DFT results

Q: What does DFT-r2SCAN give for AuInGa in F-43m?
A: The Ga 4s orbital occupancy per atom is 1.3, the gallium 4s band centre (filled states only, Fermi level at zero) is -5.95 eV, the Ga 4p orbital occupancy per atom is 2.1 and the gallium 4p band centre (filled states only, Fermi level at zero) is -3.57 eV.

Q: What does r²SCAN+rVV10 give for TaTe3 in P21/m?
A: The Ta 5d orbital occupancy per atom is 4.0, the tantalum 5d band centre (filled states only, Fermi level at zero) is -2.91 eV, the Te 5s orbital occupancy per atom is 1.8, the tellurium 5s band centre (filled states only, Fermi level at zero) is -11.58 eV, the Te 5p orbital occupancy per atom is 4.2 and the tellurium 5p band centre (filled states only, Fermi level at zero) is -3.36 eV.

Q: What does DFT-r2SCAN give for Pr2Co15Ga2 in R-3m?
A: The Pr 5d orbital occupancy per atom is 2.6, the praseodymium 5d band centre (filled states only, Fermi level at zero) is -2.68 eV, the Co 3d orbital occupancy per atom is 7.8, the cobalt 3d band centre (filled states only, Fermi level at zero) is -2.61 eV, the Ga 4s orbital occupancy per atom is 1.3 and the gallium 4s band centre (filled states only, Fermi level at zero) is -7.46 eV.

Q: What does DFT-r2SCAN give for Sr17Ge6N14 in P-1?
A: The Ge 4s orbital occupancy per atom is 1.2, the occupied Ge 4s band center relative to the valence band maximum is -8.20 eV, the Ge 4p orbital occupancy per atom is 2.3, the occupied Ge 4p band center relative to the valence band maximum is -1.84 eV, the N 2p orbital occupancy per atom is 4.6 and the occupied N 2p band center relative to the valence band maximum is -2.53 eV.

Task: estimate the DFT-r2SCAN result for ThIrGa in P-62m.
Answer: Th 6d orbital occupancy per atom 2.7, thorium 6d band centre (filled states only, Fermi level at zero) -2.91 eV, Th 5f orbital occupancy per atom 0.6, thorium 5f band centre (filled states only, Fermi level at zero) -2.00 eV, Ir 5d orbital occupancy per atom 7.9 and iridium 5d band centre (filled states only, Fermi level at zero) -2.87 eV

Task: estimate the r²SCAN+rVV10 result for Tl3PaSe4 in Cmmm.
Answer: Se 4p orbital occupancy per atom 4.3 and occupied Se 4p band center relative to the valence band maximum -2.62 eV

Q: What does r²SCAN+U+rVV10 give for KCoMoCl6 in C2?
A: The K 3p orbital occupancy per atom is 6.0, the occupied K 3p band center relative to the valence band maximum is -11.95 eV, the Co 3d orbital occupancy per atom is 7.2, the occupied Co 3d band center relative to the valence band maximum is -3.22 eV, the Mo 4d orbital occupancy per atom is 4.5 and the occupied Mo 4d band center relative to the valence band maximum is -2.58 eV.

Task: estimate the r²SCAN+rVV10 result for Y6RhBi2 in P-62m.
Answer: Y 4d orbital occupancy per atom 2.0, yttrium 4d band centre (filled states only, Fermi level at zero) -1.82 eV, Rh 4d orbital occupancy per atom 8.3, rhodium 4d band centre (filled states only, Fermi level at zero) -2.59 eV, Bi 6s orbital occupancy per atom 1.6 and bismuth 6s band centre (filled states only, Fermi level at zero) -11.46 eV

Q: What does r²SCAN+rVV10 give for Rb4Sc3USe8 in R-3m?
A: The Rb 4p orbital occupancy per atom is 6.0, the rubidium 4p band centre (filled states only, Fermi level at zero) is -12.65 eV, the Sc 3d orbital occupancy per atom is 1.6, the U 6d orbital occupancy per atom is 2.2, the U 5f orbital occupancy per atom is 3.1 and the uranium 5f band centre (filled states only, Fermi level at zero) is -0.71 eV.

Task: estimate the DFT-r2SCAN result for TiIr2 in Cmmm.
Answer: Ti 3d orbital occupancy per atom 2.8, titanium 3d band centre (filled states only, Fermi level at zero) -2.50 eV, Ir 5d orbital occupancy per atom 7.9 and iridium 5d band centre (filled states only, Fermi level at zero) -3.28 eV

Q: What does r²SCAN+rVV10 give for (NH4)2BeF4 in Pnma?
A: The N 2p orbital occupancy per atom is 4.2, the occupied N 2p band center relative to the valence band maximum is -5.19 eV, the H 1s orbital occupancy per atom is 0.4, the occupied H 1s band center relative to the valence band maximum is -5.28 eV, the F 2p orbital occupancy per atom is 5.7 and the occupied F 2p band center relative to the valence band maximum is -1.03 eV.

Task: estimate the DFT-r2SCAN result for Y3MgAu3In2 in Amm2.
Answer: In 5p orbital occupancy per atom 2.6 and indium 5p band centre (filled states only, Fermi level at zero) -2.59 eV

Q: What does DFT-r2SCAN give for Dy3CoGaS7 in P63?
A: The S 3p orbital occupancy per atom is 4.7 and the occupied S 3p band center relative to the valence band maximum is -2.64 eV.

Q: What does r²SCAN+U+rVV10 give for MnO2 in R-3m?
A: The Mn 3d orbital occupancy per atom is 4.8, the occupied Mn 3d band center relative to the valence band maximum is -3.85 eV, the O 2p orbital occupancy per atom is 4.8 and the occupied O 2p band center relative to the valence band maximum is -2.88 eV.

Q: What does DFT-r2SCAN give for ScAl3N4 in Cm?
A: The Sc 3d orbital occupancy per atom is 1.4, the occupied Sc 3d band center relative to the valence band maximum is -1.73 eV, the Al 3p orbital occupancy per atom is 0.8, the occupied Al 3p band center relative to the valence band maximum is -2.74 eV, the N 2p orbital occupancy per atom is 4.5 and the occupied N 2p band center relative to the valence band maximum is -1.89 eV.

Q: What does DFT-r2SCAN give for TiAuAl in P63/mmc?
A: The Ti 3d orbital occupancy per atom is 2.9, the titanium 3d band centre (filled states only, Fermi level at zero) is -1.77 eV, the Au 5d orbital occupancy per atom is 9.5, the gold 5d band centre (filled states only, Fermi level at zero) is -5.88 eV, the Al 3p orbital occupancy per atom is 2.6 and the aluminum 3p band centre (filled states only, Fermi level at zero) is -3.54 eV.

Q: What does DFT-r2SCAN give for Na2Zn3(SeO3)4 in C2/c?
A: The Zn 3d orbital occupancy per atom is 9.9, the occupied Zn 3d band center relative to the valence band maximum is -4.57 eV, the Se 4p orbital occupancy per atom is 2.1, the occupied Se 4p band center relative to the valence band maximum is -4.93 eV, the O 2p orbital occupancy per atom is 5.0 and the occupied O 2p band center relative to the valence band maximum is -2.89 eV.

Task: estimate the DFT-r2SCAN result for TiNi15Sb4 in P4/mmm.
Answer: Sb 5p orbital occupancy per atom 3.6 and antimony 5p band centre (filled states only, Fermi level at zero) -5.51 eV

Q: What does DFT-r2SCAN give for Pd5Au2Te in I4/mmm?
A: The Pd 4d orbital occupancy per atom is 9.4, the palladium 4d band centre (filled states only, Fermi level at zero) is -2.57 eV, the Au 5d orbital occupancy per atom is 9.7, the gold 5d band centre (filled states only, Fermi level at zero) is -4.09 eV, the Te 5s orbital occupancy per atom is 1.7 and the tellurium 5s band centre (filled states only, Fermi level at zero) is -12.65 eV.

Q: What does DFT-r2SCAN give for Na5ReO6 in C2/m?
A: The Re 5d orbital occupancy per atom is 3.8, the occupied Re 5d band center relative to the valence band maximum is -4.42 eV, the O 2p orbital occupancy per atom is 5.0 and the occupied O 2p band center relative to the valence band maximum is -1.65 eV.

Task: estimate the DFT-r2SCAN result for La2Pt3Ge in Pmm2.
Answer: Ge 4s orbital occupancy per atom 1.4, germanium 4s band centre (filled states only, Fermi level at zero) -9.07 eV, Ge 4p orbital occupancy per atom 2.8 and germanium 4p band centre (filled states only, Fermi level at zero) -3.12 eV

Task: estimate the r²SCAN+U result for SnV5(PO4)6 in P1.
Answer: P 3p orbital occupancy per atom 1.0, phosphorus 3p band centre (filled states only, Fermi level at zero) -7.14 eV, O 2p orbital occupancy per atom 5.0 and oxygen 2p band centre (filled states only, Fermi level at zero) -4.93 eV

Q: What does DFT-r2SCAN give for Ba2Pt9Ga16 in Immm?
A: The Ba 5p orbital occupancy per atom is 5.9, the barium 5p band centre (filled states only, Fermi level at zero) is -13.30 eV, the Pt 5d orbital occupancy per atom is 9.0, the platinum 5d band centre (filled states only, Fermi level at zero) is -3.83 eV, the Ga 4s orbital occupancy per atom is 1.1 and the gallium 4s band centre (filled states only, Fermi level at zero) is -6.68 eV.

Q: What does DFT-r2SCAN give for SmRu4Sn6 in I-42m?
A: The Sm 5d orbital occupancy per atom is 2.1, the samarium 5d band centre (filled states only, Fermi level at zero) is -2.20 eV, the Ru 4d orbital occupancy per atom is 7.6, the ruthenium 4d band centre (filled states only, Fermi level at zero) is -1.89 eV, the Sn 5s orbital occupancy per atom is 1.4 and the tin 5s band centre (filled states only, Fermi level at zero) is -7.23 eV.

Task: estimate the DFT-r2SCAN result for Mg9InBi2 in P4/mmm.
Answer: Bi 6p orbital occupancy per atom 4.7 and bismuth 6p band centre (filled states only, Fermi level at zero) -3.33 eV

Task: estimate the DFT-r2SCAN result for LiBa3TcO6 in C2/c.
Answer: Ba 5p orbital occupancy per atom 5.8, occupied Ba 5p band center relative to the valence band maximum -12.18 eV, Tc 4d orbital occupancy per atom 4.5, occupied Tc 4d band center relative to the valence band maximum -4.31 eV, O 2p orbital occupancy per atom 5.1 and occupied O 2p band center relative to the valence band maximum -3.15 eV

Q: What does DFT-r2SCAN give for Zr3Ni4Si4 in Immm?
A: The Zr 4d orbital occupancy per atom is 3.2, the zirconium 4d band centre (filled states only, Fermi level at zero) is -2.90 eV, the Ni 3d orbital occupancy per atom is 8.9, the nickel 3d band centre (filled states only, Fermi level at zero) is -2.51 eV, the Si 3p orbital occupancy per atom is 3.1 and the silicon 3p band centre (filled states only, Fermi level at zero) is -3.82 eV.

Task: estimate the DFT-r2SCAN result for TiNb14In in P4/mmm.
Answer: Ti 3d orbital occupancy per atom 2.8, titanium 3d band centre (filled states only, Fermi level at zero) -1.21 eV, Nb 4d orbital occupancy per atom 4.2, niobium 4d band centre (filled states only, Fermi level at zero) -1.73 eV, In 5s orbital occupancy per atom 1.0 and indium 5s band centre (filled states only, Fermi level at zero) -6.68 eV

Task: estimate the r²SCAN+rVV10 result for RbK3Te2 in P-4m2.
Answer: Te 5p orbital occupancy per atom 5.4 and occupied Te 5p band center relative to the valence band maximum -0.26 eV

Task: estimate the r²SCAN+rVV10 result for K2Cd2Te2Se in C2/m.
Answer: K 3p orbital occupancy per atom 6.0, occupied K 3p band center relative to the valence band maximum -13.52 eV, Cd 4d orbital occupancy per atom 10, occupied Cd 4d band center relative to the valence band maximum -8.17 eV, Te 5s orbital occupancy per atom 1.9 and occupied Te 5s band center relative to the valence band maximum -10.33 eV

Q: What does DFT-r2SCAN give for YbTaO4 in P2/c?
A: The O 2p orbital occupancy per atom is 4.9 and the occupied O 2p band center relative to the valence band maximum is -2.55 eV.

Q: What does r²SCAN+rVV10 give for EuUBr6 in C2/c?
A: The Br 4p orbital occupancy per atom is 5.3 and the bromine 4p band centre (filled states only, Fermi level at zero) is -3.30 eV.